Computed values

* TiAl (titanium aluminide) in P4/mmm, C at an interstitial site, C at the most stable site, with 2 Al and 4 Ti neighbors, relative to diamond: r2SCAN+rVV10 on rescaled r2SCAN geometries (remark: not checked against measurements; run without spin, though r2SCAN would give the crystal moments) E_sol (no ZPE) -0.77 eV
* amorphous indium zinc oxide (In:Zn = 5:1 in atomic ratio) with interstitial oxygen, at a site where it rests at charge 0 as a peroxide ion, with O bonded to In at 2.19 Å, In at 2.26 Å, In at 2.37 Å, and O bonded to In at 2.18 Å, Zn at 2.20 Å, In at 2.23 Å: DD-PBE0 (remark: a learned potential made the glass; not checked against measurements, and a related check on crystals missed; a single hole may be bound too weakly; one site in one model; a lower form of another sort isn't counted) correlation energy U including structural relaxation -0.83 eV
* an antiparallel bilayer of SnS2 in AbC AcB stacking, at +2% biaxial strain, sites lettered from the bottom, anions in capitals: HSE06-D3(BJ) on r2SCAN+rVV10 geometries (remark: not checked against measurements) Δφ (electrostatic potential in vacuum, above minus below) 8.8 mV
* InGaZnO4 in the amorphous phase, O atom (bonded to 1 In, 1 Ga and 1 Zn at 1.91 to 2.01 Å), pristine, quenched model 2: r2SCAN meta-GGA (remark: such values missed their lab check; a learned potential made the glass) ¹⁷O quadrupole coupling constant (C_Q) 4.61 MHz, asymmetry parameter of the nuclear quadrupole interaction 0.58
* Sc-doped tetragonal (P42/nmc) Hf0.5Zr0.5O2 with Sc on 6.25% of cation sites and compensating vacancies on 1.56% of O sites, film constrained in plane to the (001) net of the polar phase, biaxially strained by -3%, own lowest-energy orientation, alloy modeled by one Hf15Zr15Sc2O63 SQS: r2SCAN+rVV10 Sc effective coordination number 6.4, average bond length of Sc 2.136 angstrom, Hf effective coordination number 6.6, average bond length of Hf 2.121 angstrom, Zr effective coordination number 6.8, average bond length of Zr 2.143 angstrom
* 180° domain wall parallel to (11-20) in Al0.583Mg0.208Hf0.208N (wurtzite, P6_3mc), armchair inversion domain boundary, single random configuration of 240 sites: r2SCAN+rVV10 lattice parameter a of a single domain 3.275 angstrom, single-domain lattice constant c 5.019 angstrom
* Hf substituting for Al at the 180° domain wall on (21-30) in wurtzite AlN, an IDB* broken by a kink at every 2.5 cells, which steps forward by shifting these kinks along, carrying one defect of charge +1 on every 82 Å² of wall: r2SCAN on r2SCAN+rVV10 geometries (remark: not checked against measurements; uncorrected for its images' field, which can attract the wall) barrier to the wall stepping through the defect in the more favorable direction 0.759 eV, activation energy for the domain wall to step through the defect (harder direction) 0.768 eV, overall energy barrier for the domain wall to pass the defect, easier direction 1.078 eV, largest overall uphill energy for the domain wall to get past the defect, harder of the two directions 1.083 eV
* α-cristobalite SiO2(101) with 4.9 Q³ silanols per nm², reaction O-H* + MoO2Cl2 → O-MoO2Cl* + HCl at a full inhibitor layer of (dimethylamino)trimethylsilane (bound by SiMe3(NMe2) + H* → SiC3H9* + C2H7N; 2.5 per nm²), less one molecule per cell,, 1.63 nm² periodic slab, gas held at 10 Pa: transition-state theory on rev-vdW-DF2//r2SCAN+rVV10 (remark: not checked against measurements; with estimated vibrations) log10 of the net rate per site in s⁻¹ at 250 °C, ignoring competing reactions -2.7, log10 of the net rate per site in s⁻¹ at 400 °C, ignoring competing reactions -2.4, log10 of the net rate per site in s⁻¹ at 550 °C, ignoring competing reactions -2.1